First-principles data

* monoclinic MgCd4HgTe6 (space group Cm): HSE06 computed largest energy gap near the Fermi level 1.371 eV, computed occupied-unoccupied gap 1.371 eV
* tetragonal CaMg6VO8 (space group P4/mmm), neutral Mg vacancy (Vac_Mg) (site 3 of 3), 32-atom cell: PBEsol (remark: doubtful) computed largest energy gap near the Fermi level 0.433 eV
* monoclinic Hf2Ge3SiN8 (space group Cm), In-on-Ge substitution (In_Ge) (3-fold site), 1 in 6: HSE06 computed largest energy gap near the Fermi level 2.343 eV, computed occupied-unoccupied gap 0.000 eV, cell spin magnetic moment 1 μB, maximum site-projected spin moment 0.130 μB
* hexagonal Ca3STe2 (space group P6_3/mmc), neutral antisite Te on the S sublattice (Te_S), 36-atom cell: r2SCAN computed largest energy gap near the Fermi level 1.952 eV, computed occupied-unoccupied gap 1.952 eV
* rhombohedral Eu3B2O6 (space group R-3c), Al-on-B substitution (Al_B), 1 in 8: HSE06 computed largest energy gap near the Fermi level 1.906 eV, computed occupied-unoccupied gap 0.135 eV, cell spin magnetic moment 82 μB, maximum site-projected spin moment 6.762 μB
* orthorhombic YInZnS3 (space group Cmcm): HSE06 computed largest energy gap near the Fermi level 2.617 eV, computed occupied-unoccupied gap 2.617 eV
* wurtzite CdSe, Re-on-Cd substitution (Re_Cd), 1 in 18: HLE17 computed largest energy gap near the Fermi level 1.248 eV, computed occupied-unoccupied gap 0.000 eV [measured: undoped CdSe (P63mc): band gap 1.8 eV (295 K)]
* orthorhombic Ga4Se3S (space group Pmn2_1): r2SCANh computed largest energy gap near the Fermi level 2.051 eV, computed occupied-unoccupied gap 2.051 eV
* trigonal MgHg3Zn2Te6 (space group P3m1), Ga-on-Hg substitution (Ga_Hg) (site 1 of 3), 1 in 9: HSE06 computed largest energy gap near the Fermi level 0.506 eV, computed occupied-unoccupied gap 0.000 eV
* rhombohedral ScAlN2 (space group R3m): OFR2 computed largest energy gap near the Fermi level 2.827 eV, computed occupied-unoccupied gap 2.827 eV
* NaPbIrH6 (space group F-43m): PBEsol computed largest energy gap near the Fermi level 1.807 eV, computed occupied-unoccupied gap 1.807 eV
* tetragonal Zn2SnGeN4 (space group I-4), Ga-on-Ge substitution (Ga_Ge), 1 in 5: PBEsol computed largest energy gap near the Fermi level 0.722 eV, computed occupied-unoccupied gap 0.000 eV
* triclinic PtSi4P4 (space group P1), Ge-on-Si substitution (Ge_Si) (site 4 of 4), 1 in 16: CAM-B3LYP (remark: doubtful: the cell isn't fully relaxed) computed largest energy gap near the Fermi level 2.915 eV, computed occupied-unoccupied gap 2.915 eV
* BaPtS6 (space group P-1), neutral S vacancy (next to 1 Pt and 1 S), 24-atom cell: HSE06 computed largest energy gap near the Fermi level 1.863 eV, computed occupied-unoccupied gap 1.863 eV
* CdZn7S7Se (space group P3m1): r2SCAN computed largest energy gap near the Fermi level 1.308 eV, computed occupied-unoccupied gap 1.308 eV
* rhombohedral HfGe4SiN8 (space group R3m), O-on-N substitution (O_N) (next to 1 Si), 1 in 32: r2SCAN computed largest energy gap near the Fermi level 1.776 eV, computed occupied-unoccupied gap 0.000 eV